Simulation summary

r2SCAN+rVV10 shifted to the HSE06 gap run on C18H20CuN6O14 (space group P-1) finished: onset of direct absorption at 1 per μm = 3.32 eV, calculated onset above band gap = 0.39 eV, onset of direct absorption at 10 per μm = 3.46 eV, direct absorption at 589 nm = 0.00 per μm, efficiency of an ideal solar cell 0.5 μm thick by direct absorption = 2.5 %
r2SCAN+rVV10 shifted to the HSE06 gap run on triclinic C₂₀H₁₈N₄O₄ (space group P1̄) finished: onset of direct absorption at 1 per μm = 3.57 eV, calculated onset above band gap = 0.18 eV, onset of direct absorption at 10 per μm = 3.57 eV, direct absorption at 589 nm = 0.00 per μm, efficiency of an ideal solar cell 0.5 μm thick by direct absorption = 1.0 %